First-principles data

* Hf6C5 (C2/m): DFT-PBE lowest Γ-point phonon frequency excluding acoustic modes (imaginary reported as negative) 131.7 cm^-1
* SiGeAs2O (P21): MACE-MPA-0 (machine-learned potential) compression modulus 30 GPa
* aluminum arsenide(110), 14.1 Å film: DFT-PBEsol specific surface energy 0.82 J/m²
* Al2InAs3(11-20) (P3m1), 6.2 Å film: PET-OMAD-S (machine-learned potential) specific surface energy 0.68 J/m²
* AgPS3(010) (C2/m), 6.7 Å film: RPBE (remark: doubtful: it includes the strain energy of another functional's geometry) specific surface energy 0.03 J/m²
* MoWNb(010) (Fmm2), 4.5 Å film: DFT-r2SCAN work function 4.54 eV
* In2GaSeS3 (P3m1): DFT (LDA) N(E) within ~0.2 eV of E_F 0.420 states/eV per atom
* 2H-tin disulfide, atomically thin sheet, 4 layers: RPBE+D3(BJ) E_vac − E_VBM 6.80 eV; vs experimental value: SnS2 (P-3m1): ionisation energy 6.44 eV (single crystal, 300 K, slight surface contamination, possible band bending, XPS)
* HfSi4C5 (I-4): DFT-r2SCAN volume per atom 11.3 Å^3/atom
* AlCuCo (F-43m): DFT-PBEsol (remark: doubtful) N(E) within ~0.4 eV of E_F 1.041 states/eV per atom, spin polarisation near the Fermi level -47.04 %, maximum atom-resolved spin moment 0.759 Bohr magnetons
* Pt4MgLi (P-6), neutral Mg antisite on the Li site (MgLi), 36-atom cell: DFT-PBEsol average displacement of first-nearest-neighbor atoms away from the defect site 0.021 angstrom, largest displacement magnitude among host-lattice atoms 0.078 angstrom
* ordered Ta0.5Nb0.5N (P-6m2), Hf substitutional on Ta (HfTa), 1 in 9: PET-OMat-S (machine-learned potential) energy of substitution -1.28 eV
* Ga2AlAs3 (Imm2), (010) surface, 12.1 Å film: HSE06@PBE E_vac − E_VBM 5.46 eV
* SiTiN2(11-20) (R-3m), 4.2 Å film: DFT (LDA) work function 4.28 eV
* InGaAsSb (P3m1), (11-20) surface, 4.4 Å film: PBE+D3 E_vac − E_VBM 5.20 eV
* titanium monosilicide(010) (Cmmm), 10.2 Å film: DFT-PBE work function 3.66 eV
* Cs2SnBrCl5 (I4mm), (100) surface, 14.8 Å film: DFT-HSE06 calculated bandgap 3.65 eV
* ordered Hf0.5Zr0.5O2 (P21/m), neutral Hf vacancy defect (VHf), 24-atom cell: RPBE net spin magnetisation per cell 2 Bohr magnetons, maximum atom-resolved spin moment 0.993 Bohr magnetons
* wurtzite-derived magnesium germanium nitride(100), 5.5 Å film: WC CBM depth below vacuum 3.12 eV
* cadmium stannate, (010) thin film, about 10 Å thick, with Zn for the outermost Cd: DFT-PBE CBM depth below vacuum 5.74 eV
* GaNi2HfAs (I4mm): DFT-PBEsol volume per atom 14.4 Å^3/atom
* ZrTiSi2 (Pmc21), (010) surface, 15.4 Å film: DFT-PBEsol work function 3.80 eV
* NiTiSi2(100) (Pmn21), 9.5 Å film: DFT (LDA) specific surface energy 1.76 J/m²
* gallium telluride, atomically thin sheet: DFT-PBE E_vac − E_VBM 5.08 eV